{"formula": "GaAs", "case": "V(Ga)-O(As), charge 0, spin 1, about Cs symmetry, nucleus: As with 4 Ga at 2.45 to 2.48 Å, 4.11 Å from the atom with the most spin, mean of 2 alike", "xc": "DD-PBE0 on HSE06 geometries", "⁷⁵As nuclear quadrupole coupling constant [MHz]": 15.2, "spin-up minus spin-down electron count in the atom's Voronoi cell [electrons]": 0.043}